compound & space group & system & functional & result \\
\hline
monoclinic MnFeF₆ & C2/c, no. 15 & transition: Néel & r2SCAN+U fit to orders & θ_CW (fit to energies of magnetic configurations) -182 K \\
rhombohedral LiTbMgHg₄ & R3m, no. 160 & - & r²SCAN & mass density 10.73 g/cm^3; E_hull (compound itself excluded from the hull) 78 meV atom⁻¹; DOS at the Fermi level 0.52 per eV per atom \\
monoclinic Li₂FeS₂ & P2/m, no. 10 & - & GGA-PBE & magnetic moment 0.00 μB/atom \\
NiMn2I2 & P-3m1 & - & r2SCAN+rVV10 & V/N 23.7 A^3/atom \\
monoclinic CsB₂F₇ & C2, no. 5 & - & HSE06 & ΔH_f -3.09 eV/atom \\
monoclinic Ba₂LaTaO₆ & C2/m, no. 12 & - & r²SCAN & elastic shear modulus 43 GPa; tensile modulus 117 GPa \\
W2Be3Si & P63/mmc & - & r²SCAN & mass density 10.74 g/cm^3; E_hull (compound itself excluded from the hull) 24 meV atom⁻¹; atomisation energy per atom 5.63 eV/atom; DOS at the Fermi level 0.26 per eV per atom \\
trigonal Ni₂Al₂Si & P3̄m1, no. 164 & - & GGA-PBE & mass density 4.98 g/cm^3; E_hull (compound itself excluded from the hull) -18 meV atom⁻¹; atomisation energy per atom 4.75 eV/atom; DOS at the Fermi level 0.26 per eV per atom \\